Computed values

PbLa₂I₈ (C2/m) by r²SCAN+rVV10 -> V/N 41.2 Å³/atom
LuNiBC (P4/nmm) by r²SCAN -> V/N 11.3 Å³/atom
Ir₀.₃₈₁Pt₀.₆₁₉S₂ (P3̄m1), randomly substituted solid solution by r²SCAN+rVV10 -> V/N 17.5 Å³/atom
Sc₀.₂₅Zr₀.₇₅Ge₂ (Cmcm), randomly substituted solid solution by r²SCAN -> V/N 18.2 Å³/atom
Ca₃Al₂P₄ (C2/c) by r²SCAN -> V/N 22.3 Å³/atom
ZnGa₁.₂₅Al₀.₇₅O₄ (Fd3̄m), randomly substituted solid solution by r²SCAN -> V/N 10.0 Å³/atom
Cu₂SiTe₃ (Imm2) by r²SCAN+rVV10 -> V/N 25.6 Å³/atom
PdSnS4 (C2/m) by r²SCAN+rVV10 -> V/N 20.6 Å³/atom